Simulation summary

According to SevenNet-0 (machine-learned potential), HfTaW in Imma has a bulk modulus of 190 GPa. According to r2SCAN+rVV10, Ge1 O6 Si2 in #21 has a calculated VBM–CBM gap of 5.04 eV.